First-principles data

At the r2SCAN with HSE06's shift level, amorphous (Al2O3)0.538(MgO)0.308(TiO2)0.154 (remark: a learned potential made the glass) shows a calculated Tauc gap of 4.536 eV and an optical constant n at 633 nm of 1.737.

At the r2SCAN with HSE06's shift level, amorphous (Nb2O5)0.739(TiO2)0.198(La2O3)0.063 (remark: a learned potential made the glass) shows a calculated Tauc gap of 4.155 eV.

According to r2SCAN with HSE06's shift, amorphous As31Te69 (remark: a learned potential made the glass; this method failed a lab check: Tauc gap, between like materials) has a calculated Tauc gap of 0.695 eV.

According to r2SCAN with HSE06's shift, amorphous (Al2O3)0.56(Ta2O5)0.275(ZrO2)0.165 (remark: a learned potential made the glass) has a calculated Tauc gap of 4.959 eV and an optical constant n at 633 nm of 1.908.

According to r2SCAN with HSE06's shift, amorphous Ge40Zr40Hf20 oxide (remark: a learned potential made the glass) has a calculated Tauc gap of 5.177 eV and an optical constant n at 633 nm of 1.999.

According to r2SCAN with HSE06's shift, amorphous (Al2O3)0.69(Sc2O3)0.31 (remark: a learned potential made the glass) has a calculated Tauc gap of 5.932 eV and an optical constant n at 633 nm of 1.811.

At the r2SCAN with HSE06's shift level, amorphous Zr0.41Hf0.33La0.26O1.503N0.245 (remark: a learned potential made the glass) shows a calculated Tauc gap of 3.893 eV and an optical constant n at 633 nm of 2.233.

According to r2SCAN with HSE06's shift, amorphous Al0.55Hf0.45O0.757N0.645 (remark: a learned potential made the glass) has a calculated Tauc gap of 3.620 eV and an optical constant n at 633 nm of 2.169.

According to r2SCAN with HSE06's shift, amorphous Si0.69Al0.31O1.411N0.289 (remark: a learned potential made the glass) has a calculated Tauc gap of 5.890 eV and an optical constant n at 633 nm of 1.616.

At the r2SCAN with HSE06's shift level, amorphous (Al2O3)0.411(SiO2)0.45(B2O3)0.14 (remark: a learned potential made the glass) shows a calculated Tauc gap of 6.418 eV and an optical constant n at 633 nm of 1.561.

According to r2SCAN with HSE06's shift, amorphous (SiO2)0.684(Al2O3)0.316 (remark: a learned potential made the glass) has a calculated Tauc gap of 6.229 eV and an optical constant n at 633 nm of 1.548.

At the r2SCAN with HSE06's shift level, amorphous (SiO2)0.74(SrO)0.26 (remark: a learned potential made the glass) shows a calculated Tauc gap of 6.480 eV and an optical constant n at 633 nm of 1.561.